DFT results

When intermetallic AuAgPb3 (C2, no. 5) (keeping the AuAgSn3 lattice) is calculated with GGA-PBEsol, the density of states within about 0.2 eV of the Fermi level is 0.359 states/eV per atom.